DFT-HSE06 run on Y3Sc3In2N8 [P2/m], neutral N vacancy (next to 1 In, 2 Sc and 3 Y), 32-atom cell, from the pure elements (remark: doubtful: it includes the strain energy of another functional's geometry) finished: formation energy = 3.4 eV
DFT-HSE06 run on TiHf2NbC4 [P2/m], neutral Nb vacancy, 32-atom cell, from the pure elements (remark: doubtful: it includes the strain energy of another functional's geometry) finished: formation energy = 9.0 eV